Calculated properties

Within PET-OMAD-S (machine-learned potential), GeSe2 in P-3m1, trigonal (remark: doubtful: it includes the strain energy of another functional's geometry) is found to have an E_form of -0.16 eV/atom. When GeSe2 (phase not stated) is measured, the formation enthalpy is -93.2 kJ/mol (single crystal, 298.15 K, mean of two discrepant calorimetric methods, uncertainty 12 kJ/mol, fluorine combustion).
Within GFN1-xTB (tight binding), In2Al2P3As in R3m, rhombohedral (-3.6% biaxial strain in the (0001) plane, other dimensions held) is found to have an elastic strain energy of 33.42 meV per atom and a ⟨σ_∥⟩ (tension positive) of -6.823 GPa.
Within AM05, NbCrAlC in P-6m2 (+2.4% biaxial strain in the (11-20) plane, other dimensions held) is found to have a calculated electronic band gap of 0.00 eV.
Within PBE, ScGa2N3 in P3m1, trigonal is found to have an E_form of -0.77 eV/atom.